Computed values

Au3PdCu4Sn4 (space group Amm2), -1.5% uniaxial strain along [100] | PBEsol | longest Sn–X distance (X = first-shell neighbor): 2.910 Å | mean lateral strain ε<sub>lat</sub>: 0.434 %